Calculated properties

Rb2LiYCl6 (Fm-3m) was studied in r2SCAN+rVV10, where its formation energy from the elements equals -2.48 eV per atom.